HSE06 on r²SCAN geometries predicts that an O atom (bonded to 3 Ga; 3.20 Å from the defect) at an O vacancy (charge 0; the missing O was bonded to 2 Ga and 2 Zn; nearest metals Zn at 1.6 Å, Ga at 1.6 Å, Zn at 2.2 Å, Ga at 2.3 Å and Ga at 3.2 Å) in a-GaZnO (Ga:Zn = 5:1) (remark: such values missed their lab check; a learned potential made the glass; the sign means little, as η is near 1) has a ¹⁷O NMR quadrupolar coupling parameter C_Q of 5.43 MHz. LAK + Landauer transport predicts that C at the (10-13)[1-210] symmetric tilt grain boundary in hcp Ru (interstitially segregated, 4.5 solute atoms per square nanometre) (remark: the same calculation in r2SCAN missed its lab check on pure metals' clean boundaries; may not be converged) has a Δγ<sub>GB</sub> (specific resistance change from the clean GB) of 0.070 fΩ m², an AR of 0.389 fΩ m², a mean electron reflection probability of 40.7 % and a Landauer conductance per unit area of 1.046 ×10¹⁵ S/m². ωB97X-D3(BJ) gives gaseous ZrCl2(NEt2)⁺ (singlet, rearranged, cation of: dichloro(diethylamido)zirconium) a minimum internuclear distance r<sub>min</sub>(Zr–Cl) of 2.297 Å and a Zr-N internuclear distance of 1.924 Å. r²SCAN-D4//ωB97X-D3(BJ) gives the reactant complex of the gas-phase oxidative addition Ir(MeCp) + SiH2Cl2 → IrH(SiHCl2)(MeCp) (spin triplet) (remark: not checked against measurements; strong spin-orbit coupling is left out) a relative enthalpy ΔH at 298 K (isolated reactants taken as zero) of -121.2 kJ/mol.